Relaxed structures from a DFT study of the aqueous equilibrium [Hg(C2H8N2)(H2O)4]²⁺ + C2H8N2 ⇌ [Hg(C2H8N2)2]²⁺ + 4 H2O; ligand, in any protonation state: ethylenediamine

They can include metastable forms and fragments. Learned potentials proposed many of the starting structures.

A dissolved species (4 C, 16 H, 1 Hg and 4 N atoms, charge +2, singlet), relaxed in B3LYP-D4 in a continuum of water:
25
pbc="F F F"
Hg -0.017 -0.021 -0.05
N -0.525 1.313 -1.867
C 0.031 2.657 -1.622
C 1.43 2.564 -1.017
N 1.403 1.805 0.247
H -0.122 0.895 -2.71
H -1.537 1.347 -2.005
H -0.643 3.18 -0.928
H 0.079 3.239 -2.556
H 2.104 2.041 -1.712
H 1.823 3.581 -0.861
H 2.337 1.489 0.513
H 1.05 2.381 1.016
N -1.447 -0.874 1.573
C -1.434 -2.344 1.462
C -0.016 -2.857 1.223
N 0.556 -2.266 -0.002
H -2.389 -0.498 1.449
H -1.122 -0.57 2.495
H -2.081 -2.626 0.618
H -1.838 -2.813 2.373
H -0.035 -3.956 1.159
H 0.631 -2.575 2.068
H 0.186 -2.723 -0.839
H 1.572 -2.371 -0.028

A dissolved species (4 C, 18 H, 1 Hg, 4 N and 1 O atoms, charge +2, singlet), relaxed in B3LYP-D4 in a continuum of water:
28
pbc="F F F"
Hg -0.711 -0.485 0.385
N 2.217 1.769 1.218
C 1.037 2.469 0.687
C -0.163 2.381 1.616
N -0.552 0.988 1.972
H 2.453 2.121 2.15
H 3.028 1.971 0.629
H 0.785 2.025 -0.291
H 1.225 3.543 0.511
H -1.026 2.857 1.131
H 0.041 2.919 2.556
H 0.124 0.592 2.633
H -1.448 1.006 2.47
N -0.544 -0.304 -1.963
C -1.255 -1.457 -2.541
C -0.993 -2.715 -1.716
N -1.399 -2.51 -0.309
H -0.934 0.581 -2.291
H 0.447 -0.311 -2.218
H -2.332 -1.228 -2.54
H -0.947 -1.641 -3.582
H 0.08 -2.956 -1.723
H -1.541 -3.563 -2.153
H -1.001 -3.228 0.302
H -2.417 -2.564 -0.209
O 1.83 -0.892 0.733
H 2.051 0.057 1.005
H 1.946 -1.423 1.536

A dissolved species (4 C, 20 H, 1 Hg, 4 N and 2 O atoms, charge +2, singlet), relaxed in B3LYP-D4 in a continuum of water:
31
pbc="F F F"
Hg -0.749 -0.203 0.448
N -1.266 -1.229 -1.399
C -0.154 -1.666 -2.286
C 0.873 -0.579 -2.557
N 0.27 0.637 -3.12
H -1.894 -0.597 -1.905
H -1.835 -2.042 -1.147
H -0.596 -2.019 -3.232
H 0.344 -2.519 -1.805
H 1.384 -0.307 -1.618
H 1.639 -1.019 -3.22
H 1.008 1.293 -3.388
H -0.236 0.419 -3.983
N -1.348 0.665 2.434
C -0.285 1.572 2.919
C 1.093 0.952 2.703
N 1.303 0.646 1.279
H -1.502 -0.104 3.093
H -2.239 1.157 2.338
H -0.428 1.792 3.988
H -0.368 2.515 2.358
H 1.171 0.012 3.269
H 1.86 1.643 3.088
H 1.559 1.485 0.752
H 2.052 -0.035 1.146
O -1.055 1.996 -1.128
O 0.151 -2.58 1.464
H 0.834 -2.883 0.845
H -0.439 2.672 -0.808
H -0.557 -3.237 1.378
H -0.588 1.559 -1.907

A dissolved species (4 C, 16 H, 1 Hg and 4 N atoms, charge +2, singlet), relaxed in B3LYP-D4 in a continuum of water:
25
pbc="F F F"
Hg 0.02 -0.031 -0.051
N 2.242 0.281 0.543
C 2.77 1.414 -0.24
C 1.745 2.543 -0.319
N 0.488 2.068 -0.926
H 2.776 -0.573 0.371
H 2.295 0.47 1.547
H 3.7 1.801 0.203
H 3.001 1.047 -1.252
H 1.515 2.911 0.692
H 2.172 3.377 -0.897
H -0.284 2.709 -0.735
H 0.573 1.995 -1.943
N -0.986 -1.836 -1.077
C -2.308 -2.045 -0.457
C -2.228 -1.882 1.06
N -1.724 -0.543 1.415
H -1.068 -1.666 -2.081
H -0.39 -2.66 -0.961
H -2.698 -3.047 -0.693
H -3 -1.3 -0.878
H -3.224 -2.059 1.493
H -1.535 -2.627 1.48
H -1.396 -0.511 2.382
H -2.457 0.165 1.323

A dissolved species with 12 outer waters (4 C, 40 H, 1 Hg, 4 N and 12 O atoms, charge +2, singlet), relaxed in B3LYP-D4 in a continuum of water:
61
pbc="F F F"
Hg 0.816 -0.049 -0.114
N 2.983 0.479 -0.036
C 3.176 1.92 -0.281
C 2.121 2.752 0.449
N 0.767 2.352 0.046
H 3.489 -0.097 -0.721
H 3.301 0.214 0.908
H 4.178 2.234 0.05
H 3.105 2.094 -1.365
H 2.214 2.595 1.535
H 2.312 3.819 0.248
H 0.052 2.67 0.708
H 0.528 2.725 -0.874
N -0.914 -1.156 -0.949
C -1.787 -1.627 0.142
C -0.971 -2.241 1.28
N -0.023 -1.261 1.826
H -1.413 -0.511 -1.577
H -0.558 -1.945 -1.506
H -2.502 -2.374 -0.238
H -2.36 -0.767 0.516
H -1.666 -2.614 2.05
H -0.401 -3.103 0.901
H 0.736 -1.715 2.334
H -0.485 -0.609 2.468
O -1.573 0.751 3.471
H -1.461 1.056 4.384
H -1.59 1.572 2.915
O -3.864 -0.664 3.007
H -3.028 -0.167 3.199
H -3.583 -1.582 2.876
O 0.562 -3.284 -2.338
H 0.443 -4.156 -2.742
H 1.27 -3.39 -1.654
O -4.946 0.359 0.72
H -4.551 -0.047 1.535
H -5.043 -0.375 0.094
O 1.768 -1.141 -3.68
H 1.277 -0.306 -3.496
H 1.237 -1.869 -3.288
O -3.278 2.228 -0.262
H -3.831 2.984 -0.515
H -3.913 1.543 0.09
O -2.09 1.084 -2.448
H -2.759 1.025 -3.145
H -2.529 1.546 -1.69
O 2.593 -3.244 -0.497
H 2.29 -2.767 0.291
H 3.151 -2.595 -0.991
O 0.541 1.305 -3.233
H -0.408 1.28 -2.966
H 0.56 1.828 -4.048
O -1.611 2.894 1.802
H -1.894 3.739 2.182
H -2.251 2.702 1.07
O 3.916 -1.408 -2.073
H 4.71 -1.641 -2.576
H 3.189 -1.275 -2.74
O 3.493 -0.269 2.811
H 2.592 -0.373 3.156
H 3.913 -1.127 2.978

A dissolved species with 12 outer waters (4 C, 42 H, 1 Hg, 4 N and 13 O atoms, charge +2, singlet), relaxed in B3LYP-D4 in a continuum of water:
64
pbc="F F F"
Hg 0.254 1.166 0.609
N 1.132 3.406 0.443
C 2.482 3.284 -0.119
C 2.513 2.232 -1.228
N 2.062 0.918 -0.737
H 1.14 3.874 1.349
H 0.504 3.928 -0.181
H 3.169 2.988 0.689
H 2.843 4.24 -0.533
H 1.838 2.533 -2.044
H 3.532 2.164 -1.638
H 2.803 0.436 -0.222
H 1.773 0.31 -1.513
N -0.335 0.814 2.884
C -1.805 0.884 2.946
C -2.435 0.144 1.767
N -1.972 0.694 0.48
H 0.002 -0.107 3.172
H 0.096 1.504 3.5
H -2.19 0.452 3.883
H -2.095 1.945 2.919
H -2.16 -0.919 1.805
H -3.531 0.212 1.847
H -2.454 1.576 0.251
H -2.144 0.035 -0.28
O 0.653 -1.628 0.881
H 1.57 -1.911 0.664
H 0.125 -1.84 0.076
O 0.92 -0.834 -2.872
H 0.219 -1.356 -2.407
H 0.596 -0.687 -3.773
O 2.061 -5.069 0.375
H 1.977 -5.262 1.321
H 2.497 -4.183 0.331
O -3.432 -2.383 -0.551
H -3.123 -3.024 0.141
H -3.865 -1.667 -0.064
O 3.372 -1.989 -2.497
H 4.032 -1.306 -2.694
H 2.5 -1.571 -2.706
O 3.152 -2.553 0.139
H 3.969 -2.323 0.607
H 3.305 -2.323 -0.817
O -1.134 7.311 -1.393
H -0.365 7.761 -1.778
H -1.892 7.66 -1.889
O -3.057 3.379 -0.099
H -2.338 3.822 -0.611
H -3.844 3.452 -0.659
O -2.325 -4.237 1.133
H -1.673 -4.576 0.48
H -1.771 -3.772 1.804
O -0.798 -2.274 -1.377
H -0.644 -3.246 -1.305
H -1.754 -2.156 -1.167
O -0.943 4.569 -1.413
H -1.008 5.553 -1.466
H -0.824 4.268 -2.326
O -0.382 -4.92 -0.795
H -0.467 -5.658 -1.417
H 0.516 -5.012 -0.38
O -0.668 -2.854 2.898
H -0.113 -2.413 2.201
H -0.067 -3.46 3.355
